Q: What does r2SCAN+rVV10 give for GdSc$_{22}$CrTe$_{12}$Se$_{24}$ in Pm (remark: the magnetic order is undecided)?
A: The largest atomic moment is 6.97 μB and the lead of parallel spins over the best other order is -1 meV per magnetic atom.